First-principles data

We ran r2SCAN meta-GGA on tetragonal Al<sub>2</sub>SiSe (I-42d) and found that its effective LO phonon energy ħω_LO is 41 meV.
When BaInAsO (Pmc21) is calculated with r2SCAN+rVV10 and r2SCAN, the effective LO phonon energy ħω_LO is 33 meV.
When tetragonal Ca<sub>4</sub>BiSbO (I4mm) is calculated with r2SCAN+rVV10 and r2SCAN, the effective LO phonon energy ħω_LO is 29 meV.
We ran r2SCAN meta-GGA on orthorhombic BaAg<sub>2</sub>GeS<sub>4</sub> (I222) and found that its effective LO phonon energy ħω_LO is 22 meV.
When monoclinic NbSbO<sub>5</sub> (C2/c) is calculated with r2SCAN meta-GGA, the effective LO phonon energy ħω_LO is 73 meV.
When monoclinic Sn<sub>5</sub>O<sub>6</sub> (P2<sub>1</sub>/c) is calculated with r2SCAN+rVV10 and r2SCAN, the effective LO phonon energy ħω_LO is 60 meV.
We ran r2SCAN meta-GGA on monoclinic ZrTeO<sub>5</sub> (C2/c) and found that its effective LO phonon energy ħω_LO is 76 meV.
When orthorhombic Sr<sub>3</sub>SnS<sub>4</sub> (Pmm2) is calculated with r2SCAN+rVV10 and r2SCAN, the effective LO phonon energy ħω_LO is 28 meV.
When triclinic Ag<sub>3</sub>Cu<sub>3</sub>P<sub>2</sub>S<sub>8</sub> (P1) is calculated with r2SCAN meta-GGA, the effective LO phonon energy ħω_LO is 30 meV.
We ran r2SCAN meta-GGA on monoclinic Cd<sub>3</sub>O<sub>2</sub>Cl<sub>2</sub> (P2<sub>1</sub>/c) and found that its effective LO phonon energy ħω_LO is 31 meV.
When tetragonal Mg<sub>2</sub>ZnN<sub>2</sub> (I4/mmm) is calculated with r2SCAN meta-GGA, the effective LO phonon energy ħω_LO is 70 meV.
We ran r2SCAN meta-GGA on triclinic DyCuW<sub>2</sub>O<sub>8</sub> (P-1) and found that its effective LO phonon energy ħω_LO is 48 meV.
We ran r2SCAN+rVV10 and r2SCAN on SrIn2P2 (R-3m) and found that its effective LO phonon energy ħω_LO is 37 meV.
When tetragonal Hf<sub>3</sub>SiO<sub>8</sub> (I-42m) is calculated with r2SCAN meta-GGA, the effective LO phonon energy ħω_LO is 69 meV.
We ran r2SCAN+rVV10 and r2SCAN on BaSn3S4 (Pm) and found that its effective LO phonon energy ħω_LO is 27 meV.
When CsCl-type barium selenide is calculated with r2SCAN+rVV10 and r2SCAN, the effective LO phonon energy ħω_LO is 21 meV.